DFT results

With r²SCAN, we obtain for Sr2Hg4In2BiSb (Cm) a mass density of 8.819 g cm⁻³, a mean NN distance of 2.975 angstrom, a length of lattice vector a of 12.67 angstrom, a lattice constant b of 5.119 angstrom, a cell parameter along the c axis of 10.17 angstrom and a β (conventional cell) of 118.5 deg.

With LDA, we obtain for the (11-20) face of Li2HCl (R-3m) (5.0 Å film) (remark: doubtful: it includes the strain energy of another functional's geometry) a γ_surf of 0.52 J m⁻².

Calculations on a nanosheet of CoPt3Se8 (R-3m) (1 layer) with r2SCAN+rVV10 yield an energy of cleavage of 0.46 J m⁻².

With r²SCAN, we obtain for tungsten on the yttrium site (W(Y)) in Y2Si2O7 (P21/m) (1 in 8) a substitutional energy of 8.19 eV.